Computed values

hydroxylated α-cristobalite SiO$_{2}$(101) (single silanols, 4.9 OH/nm²), band of the symmetric N-C stretch of CH3 bonded to N (the lower in wavenumber of 2 such; one mode per cell) at the reacting site after the step Hf-O-H* + SiH(NMe2)3 → Hf-O-SiH(NMe2)2* + HNMe2 (earlier: HfCl4 binds at O-H and loses Cl as HCl, then H2O replaces the grafted group's Cl with OH, releasing HCl (three times)), 1.6 nm² supercell; DFT (PBEsol) (remark: the product may have lower forms); d$_{avg}$ of the bonds involved in the stretching mode: 1.469 Å
Si(100)-(2×1), with one H on each dimer atom, band of the Si-H stretch of SiH bonded to three Si (4 modes per cell) at the reacting site after the step Si-H* + Ru(EtCp)(dmpd) → Si-Ru(EtCp)* + Hdmpd (dmpd = 2,4-dimethylpentadienyl), 1.2 nm² cell; r²SCAN+rVV10 (remark: the product may have lower forms); d$_{avg}$ of the bonds involved in the stretching mode: 1.496 Å; bond-parallel Cartesian force constant k$_{∥}$ between the two bonded atoms: 15.7 eV/Å²